Simulation summary

[DFT (r2SCAN)] UNF (space group P4/nmm): electron effective mass for density of states calculations = 11 mₑ, N_c at 300 K = 9.1e+20 cm⁻³, energy separation to the next conduction band of the same spin = 0.00 eV, hole effective mass = 19 mₑ, DOS effective mass m*_DOS (holes) = 27 mₑ, N_V (300 K) = 3.5e+21 cm⁻³
[DFT (r2SCAN)] CsRbCdF4 (space group I4mm, tetragonal): electron effective mass for density of states calculations = 0.50 mₑ, N_c at 300 K = 8.9e+18 cm⁻³, energy separation to the next conduction band = 2.63 eV, hole effective mass = 2.2 mₑ, DOS effective mass m*_DOS (holes) = 5.4 mₑ, N_V (300 K) = 3.2e+20 cm⁻³
[DFT (r2SCAN)] K2NaZnB5O10 (space group C2/c, monoclinic): electron effective mass for density of states calculations = 0.57 mₑ, N_c at 300 K = 1.1e+19 cm⁻³, energy separation to the next conduction band = 0.20 eV, hole effective mass = 11 mₑ, DOS effective mass m*_DOS (holes) = 12 mₑ, N_V (300 K) = 1e+21 cm⁻³
[r²SCAN+rVV10] Rb3Bi2NpSe6 (space group C2/m, monoclinic): electron effective mass for density of states calculations = 1.0 mₑ, N_c at 300 K = 2.5e+19 cm⁻³, energy separation to the next conduction band of the same spin = 0.39 eV, DOS effective mass m*_DOS (holes) = 16 mₑ, N_V (300 K) = 1.6e+21 cm⁻³, ΔE to next VB (same spin) = 0.11 eV
[r²SCAN+rVV10] RbCu2SnCl8 (space group P-1, triclinic): electron effective mass for density of states calculations = 9.6 mₑ, N_c at 300 K = 7.4e+20 cm⁻³, energy separation to the next conduction band of the same spin = 1.43 eV, hole effective mass = 5.8 mₑ, DOS effective mass m*_DOS (holes) = 5.2 mₑ, N_V (300 K) = 3e+20 cm⁻³
[DFT (r2SCAN)] RbPbIF2 (space group Cmcm, orthorhombic): electron effective mass for density of states calculations = 1.1 mₑ, N_c at 300 K = 3e+19 cm⁻³, energy separation to the next conduction band = 0.33 eV, hole effective mass = 1.4 mₑ, DOS effective mass m*_DOS (holes) = 7.6 mₑ, N_V (300 K) = 5.3e+20 cm⁻³
[DFT (r2SCAN)] chalcopyrite cadmium silicon diphosphide: electron effective mass for density of states calculations = 0.38 mₑ, N_c at 300 K = 5.8e+18 cm⁻³, energy separation to the next conduction band = 0.65 eV, hole effective mass = 0.45 mₑ, DOS effective mass m*_DOS (holes) = 0.44 mₑ, N_V (300 K) = 7.3e+18 cm⁻³ [experimental value: hole mass = 0.7 m_e (chalcopyrite)]
[DFT (r2SCAN)] BiRhO3 (space group R3c): electron effective mass for density of states calculations = 1.9 mₑ, N_c at 300 K = 6.7e+19 cm⁻³, energy separation to the next conduction band = 0.00 eV, hole effective mass = 1.6 mₑ, DOS effective mass m*_DOS (holes) = 5.2 mₑ, N_V (300 K) = 3e+20 cm⁻³
[r²SCAN+U] FeNbO4 (iron orthoniobate) (space group Pnc2, orthorhombic): electron effective mass for density of states calculations = 12 mₑ, N_c at 300 K = 1.1e+21 cm⁻³, energy separation to the next conduction band of the same spin = 0.00 eV, hole effective mass = 1.9 mₑ, DOS effective mass m*_DOS (holes) = 3.3 mₑ, N_V (300 K) = 1.5e+20 cm⁻³
[r²SCAN+rVV10] C10H2F4 (space group P21/c, monoclinic): electron effective mass for density of states calculations = 11 mₑ, N_c at 300 K = 9.1e+20 cm⁻³, energy separation to the next conduction band = 0.00 eV, hole effective mass = 4.0 mₑ, DOS effective mass m*_DOS (holes) = 3.9 mₑ, N_V (300 K) = 1.9e+20 cm⁻³
[DFT (r2SCAN)] Na3BP2O8 (space group C2/c, monoclinic): electron effective mass for density of states calculations = 0.56 mₑ, N_c at 300 K = 1e+19 cm⁻³, energy separation to the next conduction band = 1.11 eV, hole effective mass = 10 mₑ, DOS effective mass m*_DOS (holes) = 13 mₑ, N_V (300 K) = 1.2e+21 cm⁻³
[r²SCAN+rVV10] Hg11Ga4As4Br16 (space group C2/m): electron effective mass for density of states calculations = 0.27 mₑ, N_c at 300 K = 3.4e+18 cm⁻³, energy separation to the next conduction band = 0.66 eV, hole effective mass = 6.0 mₑ, DOS effective mass m*_DOS (holes) = 5.8 mₑ, N_V (300 K) = 3.5e+20 cm⁻³